{"formula": "UOSeBr", "sg": "R3m", "xc": "r²SCAN+rVV10", "width of the fully spin-polarized energy window below the VBM [eV]": 0.16, "opposite-spin conduction band edge above the CBM [eV]": 0.55}
{"formula": "NaCr2CmO8", "sg": "I-4m2", "xc": "DFT (r2SCAN)", "shortest Cr–O distance [Å]": 1.64, "nearest-neighbour distance d(Cm–O) [Å]": 2.38, "shortest Na–O distance [Å]": 2.40}
{"formula": "NiIn2SnTe", "sg": "P4/mmm", "xc": "r²SCAN+rVV10", "ε2^inter(0.5 eV)": 24, "ε2^inter(0.75 eV)": 29, "ε2^inter(1 eV)": 25, "ε2^inter(1.25 eV)": 26, "ε2^inter(1.5 eV)": 29, "ε2^inter(2 eV)": 37}
{"formula": "SrPdIO6", "sg": "C2", "xc": "r²SCAN shifted to the HSE06 gap", "refractive index at 589 nm for light polarized along c": 1.94, "refractive index for 589 nm light polarised at an angle of 26° to the b-axis": 2.28, "principal refractive index at 589 nm (26° from a)": 2.33}